We ran HSE on a F dopant on a C site next to a F interstitial defect in 4H-silicon carbide (space group P63mc) (4H polytype, charge +1, spin 1/2, on the quasi-cubic site of C, about C1 symmetry, nucleus: F with 2 Si at 1.76 to 1.80 Å, part of the defect, 2.95 Å from the atom with the most spin) (remark: probably depends on the cell's size; in a test radical the isotropic part was over 25% off the all-electron value) and found that its smallest-magnitude principal value of the ¹⁹F hyperfine tensor is 878 MHz, its principal value of A(¹⁹F) with the second-largest magnitude is 897 MHz, its largest-magnitude ¹⁹F HFC tensor principal component is 909 MHz and its core-polarization contribution to the isotropic ¹⁹F hyperfine constant is 22.6 MHz.